Computed values

Task: estimate the r2SCAN result for CoSi2 (Fm-3m) (fluorite-type structure, in tension along [110], other stresses relaxed).
Answer: small-strain Young's modulus 219 GPa

Q: What does r2SCAN give for C (Fd-3m, No. 227) (compressed along the [111] axis, cell otherwise free to relax)?
A: The small-strain Young's modulus is 1235 GPa.

Q: What does r2SCAN give for MoSi2 (I4/mmm) (C11b structure, in tension along [101], other stresses relaxed)?
A: The small-strain Young's modulus is 502 GPa.

Q: What does r2SCAN give for NTa (P-6m2, No. 187) (WC-type phase, compressed in the [0001] direction under uniaxial stress conditions)?
A: The small-strain Young's modulus is 812 GPa.

Q: What does r2SCAN give for LiO3Ta (R3c, No. 161) (LiNbO3-type phase, compressed in the [0001] direction under uniaxial stress conditions)?
A: The small-strain Young's modulus is 239 GPa.

Task: estimate the r2SCAN result for RuSi (Pm-3m, No. 221) (tensile loading in the [100] direction, uniaxial stress state).
Answer: small-strain Young's modulus 481 GPa

Q: What does r2SCAN give for TaAl3 (I4/mmm) (D022 structure, in tension along [001], other stresses relaxed)?
A: The small-strain Young's modulus is 284 GPa.

Q: What does r2SCAN give for Pt (Fm-3m) (in tension along [110], other stresses relaxed) (remark: a lower, probably false magnetic state was set aside)?
A: The small-strain Young's modulus is 138 GPa.

Task: estimate the r2SCAN result for LiNbO3 (R3c, No. 161) (LiNbO3 prototype, [2-1-10] tensile loading, all other stresses zero).
Answer: small-strain Young's modulus 176 GPa

Task: estimate the r2SCAN result for Nb (Im-3m, No. 229) (tensile loading in the [110] direction, uniaxial stress state).
Answer: small-strain Young's modulus 41 GPa

Q: What does r2SCAN give for CW (P-6m2, No. 187) (WC prototype, [2-1-10] tensile loading, all other stresses zero)?
A: The small-strain Young's modulus is 643 GPa.